DFT results

The 24 Ga atoms in amorphous InGaZnO4 of low density (4.75 g/cm³) (defect-free, quenched sample 4) was studied in r2SCAN (remark: such values missed their lab check; a learned potential made the glass), where its average magnitude of the ⁷¹Ga quadrupole coupling constant C_Q over all Ga atoms equals 18.7 MHz and its ⟨abs(C_Q)⟩ of ⁷¹Ga over the 22 sites with 4 Ga–O bonds each equals 19.2 MHz.
Within r2SCAN with semicore states, the 21 Ga atoms in amorphous In-Ga-Zn oxide (In:Ga:Zn = 1:3:6) (defect-free, quenched sample 2) (remark: such values missed their lab check; a learned potential made the glass) is found to have an average magnitude of the ⁷¹Ga quadrupole coupling constant C_Q over all Ga atoms of 19.6 MHz, a ⟨abs(C_Q)⟩ of ⁷¹Ga over the 16 sites with 4 Ga–O bonds each of 19.3 MHz and a ⟨abs(C_Q)⟩ of ⁷¹Ga over the 5 sites with 5 Ga–O bonds each of 20.6 MHz.
The 12 Ga atoms in amorphous In-Ga-Zn-O (In:Ga:Zn = 2:1:3) (no defects, quench #1) was studied in r2SCAN with semicore states (remark: such values missed their lab check; a learned potential made the glass), where its average magnitude of the ⁷¹Ga quadrupole coupling constant C_Q over all Ga atoms equals 16.4 MHz, its ⟨abs(C_Q)⟩ of ⁷¹Ga over the 6 sites with 4 Ga–O bonds each equals 14.7 MHz and its ⟨abs(C_Q)⟩ of ⁷¹Ga over the 6 sites with 5 Ga–O bonds each equals 18.1 MHz.
Within r2SCAN with semicore states, the 16 Ga atoms in amorphous In-Ga-Zn-O (In:Ga:Zn = 4:2:3) (no defects, quench #2) (remark: such values missed their lab check; a learned potential made the glass) is found to have an average magnitude of the ⁷¹Ga quadrupole coupling constant C_Q over all Ga atoms of 16.7 MHz, a ⟨abs(C_Q)⟩ of ⁷¹Ga over the 12 sites with 4 Ga–O bonds each of 16.2 MHz and a ⟨abs(C_Q)⟩ of ⁷¹Ga over the 4 sites with 5 Ga–O bonds each of 18.0 MHz.
Within r2SCAN, the 24 Ga atoms in amorphous Ga-Zn oxide (Ga:Zn = 1:2) (defect-free, quenched sample 2) (remark: such values missed their lab check; a learned potential made the glass) is found to have an average magnitude of the ⁷¹Ga quadrupole coupling constant C_Q over all Ga atoms of 16.8 MHz and a ⟨abs(C_Q)⟩ of ⁷¹Ga over the 22 sites with 4 Ga–O bonds each of 16.6 MHz.
The 18 Ga atoms in amorphous In-Ga-Zn-O (In:Ga:Zn = 2:1:1) (no defects, quench #1) was studied in r2SCAN with semicore states (remark: such values missed their lab check; a learned potential made the glass), where its average magnitude of the ⁷¹Ga quadrupole coupling constant C_Q over all Ga atoms equals 17.9 MHz, its ⟨abs(C_Q)⟩ of ⁷¹Ga over the 11 sites with 4 Ga–O bonds each equals 18.3 MHz and its ⟨abs(C_Q)⟩ of ⁷¹Ga over the 6 sites with 5 Ga–O bonds each equals 18.7 MHz.